Calculated properties

Compound	Space group	System	Theory	Remark	Ionization potential [eV]
Ag3SbSe2S2	C2	(1 0 0) slab, top layer Ag, then Se, from the bulk band edges	HSE06	-	5.82
ZnCd2S3	Imm2	(0 1 0) slab, top layer CdS, then ZnS, from the bulk band edges	r2SCAN	-	6.20
Ga2Cu2Se3S	C2	(1 1 -1) slab, top layer CuGaSeS, then Cu, from the bulk band edges	r2SCAN	-	5.12
skutterudite Co2Ge3S3	R-3	(10-11) surface, ending in GeS2 over Ge, from the bulk band edges	r2SCAN	-	4.74
A-site-ordered perovskite Fe4Cu3ErO12	-	(2 1 1) slab, top layer O, then CuFe (out of ErCuFe2O2) and O, from the bulk band edges	r2SCAN+U	4f levels left out	6.66
CrOBr (chromium oxide bromide)	Pmmn	(0 0 1) slab, top layer Br, then Cr, from the bulk band edges	HSE06	-	6.94
LaSiO3F	P-62c	(10-10) slab, top layer 2 O, then 2 La, from the bulk band edges	r2SCAN	-	6.17
M-type gadolinium orthotantalate	-	(1 1 0) slab, top layer GdO, then O, from the bulk band edges	HSE06	-	6.22